Mg4Fe6O13 (space group Fmm2) by DFT-r2SCAN -> calculated gap between occupied and unoccupied bands at the sampled k-points (may overestimate the band gap, reported as 0 below 0.1 eV) 2.20 eV
NaSrV<sub>2</sub>O<sub>6</sub> (space group #123) by PBE+U -> calculated gap between occupied and unoccupied bands at the sampled k-points (may overestimate the band gap, reported as 0 below 0.1 eV) 0.00 eV
Gd2Cu3Ga5 (space group Ibam) by PBE+U -> calculated gap between occupied and unoccupied bands at the sampled k-points (may overestimate the band gap, reported as 0 below 0.1 eV) 0.00 eV
BeDyFe<sub>12</sub> (space group #226) by DFT-PBE (remark: 4f levels left out) -> calculated gap between occupied and unoccupied bands at the sampled k-points (may overestimate the band gap, reported as 0 below 0.1 eV) 0.00 eV
Sr<sub>5</sub>Ni<sub>2</sub>BiO<sub>10</sub> (space group #139) by DFT-r2SCAN -> calculated gap between occupied and unoccupied bands at the sampled k-points (may overestimate the band gap, reported as 0 below 0.1 eV) 0.00 eV
CaMnSiO<sub>5</sub> (space group #15) by PBE+U -> calculated gap between occupied and unoccupied bands at the sampled k-points (may overestimate the band gap, reported as 0 below 0.1 eV) 0.77 eV
Mg4Tb2Fe3Al5 (space group Ama2) by DFT-PBE (remark: 4f levels left out) -> calculated gap between occupied and unoccupied bands at the sampled k-points (may overestimate the band gap, reported as 0 below 0.1 eV) 0.00 eV
Na<sub>3</sub>Ag<sub>2</sub>NiO<sub>4</sub> (space group #31) by DFT-r2SCAN -> calculated gap between occupied and unoccupied bands at the sampled k-points (may overestimate the band gap, reported as 0 below 0.1 eV) 0.75 eV
Tm3NiSi3 (space group C2/m) by DFT-PBE (remark: 4f levels left out) -> calculated gap between occupied and unoccupied bands at the sampled k-points (may overestimate the band gap, reported as 0 below 0.1 eV) 0.00 eV
Ni3As4O6F6 (space group I-43m) by PBE+U -> calculated gap between occupied and unoccupied bands at the sampled k-points (may overestimate the band gap, reported as 0 below 0.1 eV) 3.31 eV
Cd<sub>2</sub>NiWO<sub>6</sub> (space group #148) by DFT-r2SCAN -> calculated gap between occupied and unoccupied bands at the sampled k-points (may overestimate the band gap, reported as 0 below 0.1 eV) 2.29 eV
Nb8Cr2Sn3Si3 (space group Fmm2) by DFT-PBE -> calculated gap between occupied and unoccupied bands at the sampled k-points (may overestimate the band gap, reported as 0 below 0.1 eV) 0.00 eV
Mn<sub>3</sub>Pt<sub>9</sub>B<sub>5</sub> (space group #38) by DFT-PBE -> calculated gap between occupied and unoccupied bands at the sampled k-points (may overestimate the band gap, reported as 0 below 0.1 eV) 0.00 eV
Ba3Sr2Mn5O15 (space group P-3m1) by DFT-r2SCAN -> calculated gap between occupied and unoccupied bands at the sampled k-points (may overestimate the band gap, reported as 0 below 0.1 eV) 0.91 eV
EuPtGe<sub>2</sub> (space group #71) by PBE+U -> calculated gap between occupied and unoccupied bands at the sampled k-points (may overestimate the band gap, reported as 0 below 0.1 eV) 0.00 eV
Sr3CaMn2O6 (space group Cm) by PBE+U -> calculated gap between occupied and unoccupied bands at the sampled k-points (may overestimate the band gap, reported as 0 below 0.1 eV) 0.00 eV
BaCo<sub>2</sub>As<sub>2</sub>O<sub>8</sub> (space group #148) by DFT-r2SCAN -> calculated gap between occupied and unoccupied bands at the sampled k-points (may overestimate the band gap, reported as 0 below 0.1 eV) 1.24 eV
Nb<sub>3</sub>Co<sub>2</sub>Ga (space group #227) by DFT-PBE -> calculated gap between occupied and unoccupied bands at the sampled k-points (may overestimate the band gap, reported as 0 below 0.1 eV) 0.00 eV
Sr<sub>4</sub>Tm<sub>2</sub>Fe<sub>7</sub>O<sub>15</sub> (space group #65) by PBE+U (remark: 4f levels left out) -> calculated gap between occupied and unoccupied bands at the sampled k-points (may overestimate the band gap, reported as 0 below 0.1 eV) 0.14 eV
Dy<sub>2</sub>V<sub>5</sub>Rh<sub>3</sub> (space group #72) by DFT-PBE (remark: 4f levels left out) -> calculated gap between occupied and unoccupied bands at the sampled k-points (may overestimate the band gap, reported as 0 below 0.1 eV) 0.00 eV
PbCoF<sub>5</sub> (space group #14) by PBE+U -> calculated gap between occupied and unoccupied bands at the sampled k-points (may overestimate the band gap, reported as 0 below 0.1 eV) 1.48 eV
Ba<sub>2</sub>V<sub>2</sub>AgO<sub>6</sub> (space group #139) by PBE+U -> calculated gap between occupied and unoccupied bands at the sampled k-points (may overestimate the band gap, reported as 0 below 0.1 eV) 0.00 eV
Hg<sub>2</sub>MnF<sub>4</sub> (space group #55) by PBE+U -> calculated gap between occupied and unoccupied bands at the sampled k-points (may overestimate the band gap, reported as 0 below 0.1 eV) 1.58 eV
BiCr2SbO6 (space group R3) by DFT-r2SCAN -> calculated gap between occupied and unoccupied bands at the sampled k-points (may overestimate the band gap, reported as 0 below 0.1 eV) 1.37 eV
La<sub>3</sub>CoNi<sub>2</sub>Hg (space group #63) by DFT-PBE -> calculated gap between occupied and unoccupied bands at the sampled k-points (may overestimate the band gap, reported as 0 below 0.1 eV) 0.00 eV
MgCo<sub>3</sub>Sn<sub>4</sub>O<sub>12</sub> (space group #204) by DFT-r2SCAN -> calculated gap between occupied and unoccupied bands at the sampled k-points (may overestimate the band gap, reported as 0 below 0.1 eV) 0.71 eV
Gd<sub>8</sub>BiSb<sub>5</sub> (space group #82) by PBE+U -> calculated gap between occupied and unoccupied bands at the sampled k-points (may overestimate the band gap, reported as 0 below 0.1 eV) 0.00 eV
K<sub>2</sub>NaMnF<sub>6</sub> (space group #139) by DFT-r2SCAN -> calculated gap between occupied and unoccupied bands at the sampled k-points (may overestimate the band gap, reported as 0 below 0.1 eV) 0.88 eV
KNaNiF5 (space group C2/m) by PBE+U -> calculated gap between occupied and unoccupied bands at the sampled k-points (may overestimate the band gap, reported as 0 below 0.1 eV) 2.36 eV
Co<sub>3</sub>Cr<sub>4</sub>O<sub>6</sub>F<sub>6</sub> (space group #217) by PBE+U -> calculated gap between occupied and unoccupied bands at the sampled k-points (may overestimate the band gap, reported as 0 below 0.1 eV) 1.62 eV
LiV<sub>3</sub>Fe<sub>2</sub>O<sub>8</sub> (space group #160) by DFT-r2SCAN -> calculated gap between occupied and unoccupied bands at the sampled k-points (may overestimate the band gap, reported as 0 below 0.1 eV) 0.00 eV
Mg<sub>8</sub>Mn<sub>2</sub>Zn<sub>3</sub>C<sub>4</sub> (space group #65) by DFT-PBE -> calculated gap between occupied and unoccupied bands at the sampled k-points (may overestimate the band gap, reported as 0 below 0.1 eV) 0.00 eV